Simulation summary

Q: What does PBEsol give for Cs4RuO4 in I4/m (remark: not the ground state; doubtful)?
A: The hole mass (harmonic mean over directions) is 2.900 m_e.

Q: What does r²SCAN give for Al4As3CdSbSe in Pm, #6?
A: The hole mass (harmonic mean over directions) is 0.310 m_e and the median energy of the optical transitions is 4.674 eV.

Task: estimate the LDA result for a 2D sheet of ordered In0.5Ga0.5S0.5Te0.5 in R3m, #160 (2 layers thick).
Answer: hole mass (harmonic mean over directions) 2.163 m_e

Task: estimate the MS0 result for MoO8WZr in Cc, #9 (remark: doubtful).
Answer: hole mass (harmonic mean over directions) 2.209 m_e